Calculated properties

Compound	Symmetry	Case	Method	Remark	Result
Ba4Sb2Te	Pbam	-	r2SCAN+rVV10	-	bulk modulus 25 GPa
MnRhB2(111)	Amm2	slab: large	RPBE	-	adsorption energy of O by RPBE -0.33 eV
WMo2Fe3Ge3(10-11)	P3m1	treated as non-magnetic	DFT-r2SCAN	may be polar	surface energy 2.59 J/m2
BaPd7ClF15(110)	Pm	-	DFT-r2SCAN	may be polar	surface energy 0.47 J/m2